Calculated properties

1. surface-fluorinated rutile-type SnO$_2$(110) with an areal F density of 9.3 nm⁻², ligand transfer F* + SiHCl(CH3)2 → Cl* + SiHF(CH3)2, which hands Cl to a top Sn atom (originally bonded to 5 O and 1 F), 1.29 nm² surface cell: r2SCAN+rVV10 (remark: sensitive to the slab's thickness) bond length of the newly formed Cl–Sn bond in the product state 2.31 Å